First-principles data

anatase (titania), Co dopant on a Ti site, net spin 4 μB at charge -1 and 3 μB at charge -2; r²SCAN (remark: the host also self-traps holes; such values missed their lab check); emission width at 0 K (hole capture at charge -2): 0.49 eV